Within r²SCAN ΔSCF, an In atom (neighbours O at 2.09, 2.14, 2.19, 2.19, 2.29 and 2.32 Å; nearest metal Zn at 2.93 Å) in InGaZnO4 (amorphous, quench rate = 3 K/ps) (pristine structure from quench run 5) (remark: not checked against measurements; a learned potential made the glass) is found to have an In 3d chemical shift in binding energy, referenced to the average of all In sites in the defect-free film of -0.08 eV. An ordered monolayer of the phosphonic acid C4H11O3P (R-PO(OH)2 → RPO3* + H2, R = butyl) on clean TiN(100) surface (molecular coverage 3.2 nm⁻², 2 per periodic cell) was studied in rev-vdW-DF2 (remark: this kind of calculation missed its lab check; such tilts were far too large), where its average tilt of the tails away from the perpendicular to the surface equals 69 deg. Within DFT (LDA), polar o-HfO2 with 3.12% of the cations replaced by Sr and 1.56% of the O sites left vacant as compensation (ε = -1% (biaxial), (111) film, Hf31SrO63 SQS supercell, uniform P reversal along the tetragonal-mediated path) (remark: the same calculation in r2SCAN+rVV10 missed its lab check; the tetragonal structure is distorted; real films switch at far lower fields) is found to have an intrinsic E_c from the steepest slope of the path (forward) of 21.9 MV/cm and an ideal coercive field from the steepest point of the switching energy profile, backward of 16.8 MV/cm. Within ωB97M-V//ωB97X-D3(BJ), GeCl(NH2)3⁺ → GeCl(NH2)2⁺ + NH2 (gas phase) (remark: not checked against measurements) is found to have a dissociation energy (T = 0 K) of 1.47 eV. Within transition-state theory on HSE06-D3(BJ) on r²SCAN+rVV10 geometries, one He atom on free-standing graphene with a Stone-Wales defect (remark: not checked against measurements; rough, by a factor of ten or more; no tunnelling) is found to have a log10 of the number of permeation-barrier crossings per pore per second from feed gas at 1 bar and 25 °C of -88.3 and a log10 of the number of permeation-barrier crossings per pore per second from feed gas at 1 bar and 400 °C of -35.5. Within ωB97M-V//ωB97X-D3(BJ), gaseous Ge(NMe2)2 (name: bis(dimethylamido)germanium) is found to have a cation relaxation energy (E_relaxed − E_neutral geometry) of -0.31 eV. the gas-phase reaction La(vinyl)3 → LaH(vinyl)2 + C2H2 was studied in ωB97M-V//PBE0-D3(BJ) (remark: not checked against measurements; the saddle lies below the separated products), where its one-step activation enthalpy at 298 K equals 152.4 kJ mol⁻¹, its ΔG‡ (298 K, 1 bar), one step equals 153 kJ mol⁻¹, its ΔG‡ (500 K, 1 bar), one step equals 153 kJ mol⁻¹ and its ΔG‡ (700 K, 1 bar), one step equals 153 kJ mol⁻¹. electron-impact ion-pair formation of Y⁺ and Cl⁻ from gas-phase YCl was studied in ωB97M-V//ωB97X-D3(BJ) (remark: not checked against measurements; a ground state's spin is unsure; spin-contaminated), where its minimum energy thermochemically required for the reaction at 0 K equals 7.80 eV. Within r²SCAN+rVV10, a shorted metal-ferroelectric-metal structure of Pca2_1 ZrO2(001) with W(110) as top and bottom electrodes (4 cation planes thick, bcc W strained to fit the film, abrupt single-domain model, polarization counted from cubic fluorite, planes counted from the interface that the polarization points away from) (remark: not checked against measurements) is found to have an avg. cation Bader charge, cation plane no. 1 of 2.47 e, an avg. cation Bader charge, cation plane no. 2 of 2.68 e, an avg. cation Bader charge, cation plane no. 3 of 2.67 e and an avg. cation Bader charge, cation plane no. 4 of 2.28 e. Within r²SCAN+rVV10, a supported Ni_2 cluster on bare MgO(100) (most stable cluster geometry obtained, surface reaction not included) (remark: this method missed its lab check) is found to have an E_b = [n E_adatom/slab − E_cluster/slab − (n − 1) E_slab]/n of 0.81 eV, an adatom detachment energy (one atom, final state an isolated adatom) of 1.62 eV, a ΔE per atom relative to bulk metal of 2.51 eV and an energy released per atom on forming the adsorbed cluster from free gas-phase atoms (positive if exothermic) of 2.34 eV. Within r²SCAN+rVV10 in VASP, a single Ru adatom on the Cu(111) surface whose outermost layer is one-quarter Mg (remark: not checked against measurements; functionals disagree on its spin; the added element's arrangement is assumed) is found to have a lowest hopping diffusion barrier of 0.935 eV. Si migration by the vacancy mechanism in HfN (Fm-3m) (on N's site, paired with a vacancy of N) was studied in PBEsol on r²SCAN geometries (remark: not checked against measurements), where its E_b(solute–vacancy), with E_b > 0 for attraction equals 0.23 eV. the surface reaction Al(N(CH3)2)Cl(ads) → Al(N(CH3)2)(ads) + Cl(ads) on CoAl(110) with Al/Co termination was studied in harmonic transition-state theory on rev-vdW-DF2 (remark: this method missed its lab check on barriers), where its log10 k_f(200 °C) in s⁻¹ equals 8.2, its log10 k_f(300 °C) in s⁻¹ equals 9.1, its log10 k_f(400 °C) in s⁻¹ equals 9.7 and its log10 of the reverse rate constant in s⁻¹ at 300 °C, per site at unit coverages equals 8.7. H diffusion toward the bulk at the tetragonal WSi2(112) surface with Si termination (1.2 × 10¹⁴ H atoms/cm², from the preferred subsurface site in the top 2.15 Å to the preferred site 2.15–4.3 Å deep, tunneling not included) was studied in rev-vdW-DF2 + harmonic transition-state theory (remark: not checked against measurements), where its common logarithm of the first-order rate constant (s⁻¹) at 200 °C equals 9.0, its common logarithm of the first-order rate constant (s⁻¹) at 300 °C equals 9.7 and its common logarithm of the first-order rate constant (s⁻¹) at 400 °C equals 10.2. Within transition-state theory on HSE06-D3(BJ)//r²SCAN+rVV10 with a CCSD(T) cluster correction, the reaction O-H* + GeCl4 → O-GeCl3* + HCl (first ligand exchange) on (101) face of α-cristobalite (SiO2) bearing 4.9 single silanols (≡Si–OH) per square nanometre (in-plane supercell area of 1.63 nm²) (remark: r2SCAN+rVV10 missed its lab check on barriers; a higher saddle may lie on the way) is found to have a log10 surface reaction rate constant (s⁻¹, from the adsorbed state, 300 °C) of 3.7 and a log10 surface reaction rate constant (s⁻¹, from the adsorbed state, 400 °C) of 4.9. Within DFT (r2SCAN), O_i in an m-HfO2(001) stack with TaN(001) electrodes on both sides (1.9 angstrom from the electrode's outer atomic plane at interface no. 1, 7.5×10¹³ per square centimetre) (remark: one site in one model; the defect moves or rebonds away from this site; only its sign was checked against measurements) is found to have an electron Schottky barrier shift (positive if the effective work function rises) of 0.02 eV.